Calculated properties

Ni2SeTe in R3m; PBE+D3(BJ); calculated E$_{gap}$ 0.0 eV
cuprite-structure Ag$_{2}$O; SevenNet-0 (machine-learned potential); E$_{form}$ -0.1 eV/atom; vs experiment: formation enthalpy -31.1 kJ/mol (298.15 K)
ordered Mg$_{0.375}$Zn$_{0.625}$Se$_{0.75}$Te$_{0.25}$ in P1; LDA; E$_{form}$ -0.8 eV/atom
Ge2Si in C2/m, neutral Ge vacancy (next to 3 Ge and 1 Si), under +0.5% of biaxial strain in the (001) plane ({311} on the underlying cubic axes), 36-atom cell; HSEsol (remark: doubtful: the step to a band edge, which was taken from another method's bands, may not hold here); calculated energy gap between occupied and unoccupied states 0.000 eV
PtNi$_{3}$Si$_{4}$ in Pmc2$_{1}$, neutral Pt interstitial, 32-atom supercell; r2SCAN; DOS near E$_{F}$ (about ±0.4 eV) 0.273 states/eV per atom
MoTaS$_{2}$Se$_{2}$ in P3m1, neutral Se vacancy (next to 3 Ta), 24-atom simulation cell, with respect to the elemental phases; MACE-MPA-0 (machine-learned potential) (remark: doubtful: it includes the strain energy of another functional's geometry); formation energy 2.0 eV
Fe2Ni3 in Immm, (001) surface, 12.6 Å film; PBE; mean NN distance 2.463 Å; slab thickness d between the centres of the outermost atoms 11.22 Å; shortest interatomic contact 2.446 Å
Cd2TeSe in Pmc21; PBEsol; energy of mixing ΔE$_{mix}$ (reference states: CdTe and CdSe, both in space group P63mc) 9.123 meV per atom
CuNiS$_{2}$ in P3m1, Mn-for-Ni substitution (site 3 of 3), sublattice concentration 1/9; r2SCAN (remark: doubtful); DOS near E$_{F}$ (about ±0.4 eV) 0.405 states/eV per atom; spin polarization near the Fermi level 3.32 %; net spin magnetisation per cell 3.421 Bohr magnetons; maximum atom-resolved spin moment 3.444 Bohr magnetons
Cd$_{3}$SSe$_{2}$ in Cm, As-for-S substitution (site 1 of 2), sublattice concentration 1/6; LDA (remark: doubtful: the moment doesn't fit the electron count, so bands are partly filled on this k-mesh); net spin magnetisation per cell 0.750 Bohr magnetons; maximum atom-resolved spin moment 0.155 Bohr magnetons
Rb$_{2}$NiTe$_{2}$ in C2/m, P-for-Te substitution, sublattice concentration 1/14; r2SCAN; net spin magnetisation per cell 1 Bohr magnetons; maximum atom-resolved spin moment 0.344 Bohr magnetons
Cu$_{3}$Se$_{2}$(100) slab in P$\bar{4}$2$_{1}$m, 6.2 Å thin film; vdW-DF2; calculated E$_{gap}$ 0.0 eV